Calculated properties

Formula & Symmetry & System & Method & Remark & Surface energy [J/m2] \\
\hline
AgCuZn2 & R-3m & (11-20) surface, 5.5 Å film & SOGGA & doubtful: it includes the strain energy of another functional's geometry & 1.33 \\
hexagonal P1 Te1 Y2 & P6₃/mmc & (112̄0)-oriented surface, 6.1 Å thick & DFT (r2SCAN) & - & 1.21 \\
V3W3Cr2 & Immm & (010) surface, 4.3 Å film & hybrid DFT (HSE06) & doubtful: it includes the strain energy of another functional's geometry & 3.44 \\
monoclinic Cd1 Fr1 I3 & C2/m & (001)-oriented surface, 18.2 Å thick & r²SCAN+D3(BJ)-ATM & - & 0.11 \\
MgSn5 & P-62m & (10-10) surface, 9.8 Å film & hybrid DFT (HSE06) & doubtful: it includes the strain energy of another functional's geometry & 0.33 \\
Pd8Au & I4/mmm & (100) surface, 8.3 Å film & HSEsol & doubtful: it includes the strain energy of another functional's geometry & 1.80 \\
trigonal Mo1 Rh2 Ti3 & P3̄m1 & (101̄0)-oriented surface, 11.3 Å thick & GAM & doubtful: it includes the strain energy of another functional's geometry & 2.94 \\
tetragonal La1 Ni2 P1 Sn1 & P4/nmm & (100)-oriented surface, 4.3 Å thick & HSEsol & doubtful: it includes the strain energy of another functional's geometry & 1.20 \\
tetragonal Co2 Nb2 Rh1 & P4/mbm & (100)-oriented surface, 10.1 Å thick & hybrid DFT (HSE06) & doubtful: it includes the strain energy of another functional's geometry & 2.94 \\
Ag2S & P212121 & (100) surface, 8.8 Å film & rMS-RPBEl & doubtful: it includes the strain energy of another functional's geometry & -0.18 \\
monoclinic Cu2 Ru1 Sc8 & C2/m & (110)-oriented surface, 13.4 Å thick & r²SCAN+SOC & - & 1.58 \\
scheelite-type RbO₄I & - & (001)-oriented surface, 12.9 Å thick & hybrid DFT (HSE06) & - & 0.13 \\
Rb2N3I & P4/mbm & (100) surface, 6.2 Å film & MS1 & doubtful: it includes the strain energy of another functional's geometry & 0.14 \\
tetragonal Ag1 Bi1 Sn1 & I4mm & (100)-oriented surface, 8.4 Å thick & hybrid DFT (HSE06) & doubtful: it includes the strain energy of another functional's geometry & 0.47 \\
tetragonal Ag3 Hf1 & P4/nmm & (100)-oriented surface, 4.8 Å thick & SG4 & doubtful: it includes the strain energy of another functional's geometry & 1.54 \\
Ti3CrRu4 & P4/mmm & (110) surface, 6.4 Å film & DFT-PBEsol & - & 2.75 \\
tetragonal Al2 Ni1 Ti1 & P4/mmm & (110)-oriented surface, 10.0 Å thick & hybrid DFT (HSE06) & doubtful: it includes the strain energy of another functional's geometry & 1.96 \\
monoclinic Nb1 Ta3 V1 & C2/m & (100)-oriented surface, 19.8 Å thick & hybrid DFT (HSE06) & doubtful: it includes the strain energy of another functional's geometry & 2.77 \\
Ag2In5Sn & Cm & (010) surface, 6.4 Å film & DFT-PBEsol & - & 0.42 \\
tetragonal Br4 Cs2 I2 Tc1 & I4/mmm & (100)-oriented surface, 15.5 Å thick & r²SCAN+SOC & doubtful: it includes the strain energy of another functional's geometry & 0.12 \\
BaTiO3 & C2/c & (001) surface, 8.9 Å film & DFT (r2SCAN) & - & 0.72 \\
tetragonal Cu1 Pd3 Pt2 & P4/mmm & (110)-oriented surface, 3.9 Å thick & DFT (r2SCAN) & - & 1.90 \\
Mg2Rh2Si & P4/mbm & (100) surface, 9.1 Å film & hybrid DFT (HSE06) & doubtful: it includes the strain energy of another functional's geometry & 1.97 \\
tetragonal Pb4 S5 Sn1 & I4/m & (110)-oriented surface, 19.7 Å thick & DFT (LDA) & doubtful: it includes the strain energy of another functional's geometry & 0.46 \\